With DD-PBE0 on HSE06 geometries, we obtain for Ca on Hf's site next to N on O's site in monoclinic HfO2 (P21/c) (charge +2, spin 1/2, on the O site with 3 Hf at a mean 2.08 Å, about C1 symmetry, nucleus: O with 1 N at 1.35 Å, 2 Hf at 2.17 to 2.55 Å and 1 Ca at 2.26 Å, 1.35 Å from the atom with the most spin) an isotropic ¹⁷O hyperfine coupling a of -14.8 MHz, an axial ¹⁷O hyperfine coupling b (A∥ = a + 2b) of -29.1 MHz, a quadrupole coupling eQVzz/h of ¹⁷O of -12.1 MHz and a net spin on the atom (in its Voronoi cell) of 0.157 electrons.